DFT results

Y₃InS₆ (R3, #146) was studied in SCAN+rVV10, where its formation energy from the elements equals -2.01 eV/atom.
SrS2 (C2/c) was studied in DFT-HSE06, where its calculated minimum direct band gap equals 2.548 eV.
Within DFT-PBEsol, PrFe₂SiGe (Cmcm, #63) is found to have a ρ of 7.679 g/cm^3, an average nearest-neighbor distance of 2.425 angstrom, a lattice parameter along the a axis of 5.651 angstrom, a unit-cell parameter b of 9.578 angstrom, a unit-cell edge length c of 5.647 angstrom and a mean distance d_avg of the 4 nearest atoms from the Fe site of 2.282 angstrom.
Sc2IrAg (P4/mmm) was studied in DFT-HSE06, where its electronic density of states near the Fermi level (within about 0.2 eV) equals 0.407 states/eV per atom and its avg. Fermi velocity vF equals 5.271 10⁵ m/s.
Within DFT-r2SCAN, Zr₂ZnAl (P4/mmm, #123) is found to have a lattice parameter along the a axis of 3.047 angstrom, a unit-cell edge length c of 8.076 angstrom, a ρ of 6.088 g/cm^3 and an average nearest-neighbor distance of 2.941 angstrom.
Within DFT-HSE06, SrHfV₂O₈ (C2/m, #12) (+1.5% uniaxial strain parallel to [001]) is found to have a calculated minimum direct band gap of 4.712 eV.
Within MACE-MPA-0 (machine-learned potential), Pb₂Sn₂SeS₂Te (Pmmm, #47) (remark: doubtful: the cell and its end members may not have kept one structure) is found to have a mixing enthalpy with respect to Pmmm Pb₂Sn₂Se₃Te and Pmmm Pb₂Sn₂S₃Te of 10.05 meV per atom.
Within DFT-r2SCAN, NaCd₂InBr₆ (R3, #146) is found to have a ρ of 4.539 g/cm^3, an average nearest-neighbor distance of 2.824 angstrom, a lattice parameter along the a axis of 7.503 angstrom, a unit-cell edge length c of 18.96 angstrom and a mean nearest-neighbour (NN) distance of cadmium for a coordination number of 6 of 2.793 angstrom.
Within DFT-HSE06, Ta₂Ti₂GeSi (P4mm, #99) (strained +2.25% in shear between [110] and [001]) is found to have a calculated electronic band gap of 0.00 eV.
CS₂ (R3̄c, #167) (pressurized to 8 GPa) was studied in DFT (LDA), where its calculated electronic band gap equals 1.08 eV.
Within DFT-PBEsol, NaRuO3 (R-3c) (remark: without LO-TO splitting) is found to have a maximum zone-center phonon frequency (no LO-TO splitting) of 732 cm^-1.
Within DFT-PBEsol, Ti₄GeC₂S (P6̄m2, #187) is found to have a formation energy from the elements of -1.15 eV/atom.
Within DFT-r2SCAN, CaLaAlGaSi2 (C2/m) is found to have a ρ of 4.095 g/cm^3, an average nearest-neighbor distance of 2.668 angstrom, a lattice parameter along the a axis of 19.31 angstrom, a unit-cell parameter b of 4.164 angstrom, a unit-cell edge length c of 7.217 angstrom and a lattice angle β of the conventional cell of 111.9 deg.
SrAuZn (Imma) was studied in PET-OMat-S (machine-learned potential), where its formation energy from the elements equals -0.46 eV/atom.
Within r2SCAN+D4, Cu₂SiO₄ (I4̄2d, #122) is found to have an electronic density of states near the Fermi level (within about 0.4 eV) of 0.389 states/eV per atom, a spin polarization near the Fermi level of -80.72 % and a maximum spin magnetic moment on a single atom of 0.699 μB.
TiNb₅Al₂C₄ (P3m1, #156) was studied in DFT-r2SCAN, where its formation energy from the elements equals -0.72 eV/atom.